First-principles data

[rev-vdW-DF2] MoF6(ads) on Mo(110) (remark: an adsorbed state has a lower form, perhaps behind a barrier): adsorption-induced change in zero-point energy = -0.03 eV, Bader charge on the adsorbate (net) = -1.45 e, ΔΦ upon adsorption (1 adsorbate per 1.12 nm²) = 0.84 eV, highest harmonic wavenumber of the adsorbate = 667 cm⁻¹
[DFT (r2SCAN)] InGaZnO4 in the amorphous phase, O atom (bonded to 1 In, 2 Ga and 1 Zn; 2.64 Å from the defect) at an O vacancy holding two H (charge 0; as two H on metals; the missing O was bonded to 2 Ga and 1 Zn; nearest metals Ga at 1.7 Å, Ga at 1.9 Å, Zn at 2.0 Å, Zn at 3.8 Å and In at 3.9 Å) (remark: not checked against measurements; a learned potential made the glass; with the core hole its sign may differ): initial-state O 1s binding energy relative to the average for oxygen in the defect-free film = 0.48 eV, initial-state O 1s core-level binding energy shift relative to the same atom in the defect-free structure = -0.04 eV
[ωB97M-V//ωB97X-D3(BJ)] gaseous HCl, name: hydrogen chloride (remark: the ion is at best metastable): proportion of H 1s character in the extra electron's orbital at the fragmented anion geometry = 57 %, proportion of Cl 3p character in the extra electron's orbital at the fragmented anion geometry = 34 %, proportion of the fragmented anion's extra-electron orbital not accounted for by shells occupied in the isolated atoms = 8 %, RMS radius of the excess-electron orbital in the fragmented anion = 1.8 angstrom
[r2SCAN+rVV10] polar orthorhombic (Pca21) ZrO2 with Lu on 18.8% of the cation sites and compensating vacancies on 4.69% of the O sites, stress-free, one quasi-random Zr26Lu6O61 cell (remark: the polar phase is strongly distorted): cell volume per cation = 34.31 Å^3, ⟨δ_polar⟩ of the anions from fluorite sites = 0.173 angstrom